{"compound": "Ir(C2H4)2Cp adsorbed on Ir(211) precovered with 7.7 O per nm²", "system": "1.82 nm² cell", "method": "RPBE//rev-vdW-DF2", "remark": "the same calculation in rev-vdW-DF2 missed its lab check on clean surfaces", "formation energy (against Ir(C2H4)2Cp(g)) [eV]": -0.23}
{"compound": "reaction Ru(dmbd)(CO)3* → Ru(CO)3* + dmbd* on Ru(10-15) precovered with 11.8 H per nm²", "system": "1.69 nm² cell, dmbd: 2,3-dimethylbutadiene", "method": "optB88-vdW//rev-vdW-DF2", "remark": "the same calculation in rev-vdW-DF2 missed its lab check on clean surfaces' barriers; an adsorbed state may be short-lived; it may split as it lands; DFT didn't follow the whole path", "activation barrier from the adsorbed reactant [eV]": 0.73}